DFT results

clean Cu(111) against amorphous Si3N4 bearing 4.3 F/nm² and 4.3 NH/nm², initial uptake of tetrakis(tert-butoxo)hafnium with no inhibitor, at 10 Pa precursor; transition-state theory on r2SCAN+rVV10 (no better than guessing on published processes) (remark: this method missed its lab check on sticking probabilities; first steps on ideal surfaces, not a film's selectivity; one patch of a glass that a learned potential made; the slab has a lower form; this approach missed its lab check on selectivity); log10 of the adsorption rate ratio Cu(111)/fluorinated Si3N4 at 150 °C: 2.6; log10 of the adsorption rate ratio Cu(111)/fluorinated Si3N4 at 250 °C: 2.9